First-principles data

crystal, space group, method, D(E) averaged from about 0.4 eV below to about 0.4 eV above E_F [states/eV per atom], spin polarization near the Fermi level [%], largest atomic spin magnetic moment [μB]
C₇Si₅V₂, R3m, DFT (r2SCAN), 0.252, 42.22, 0.957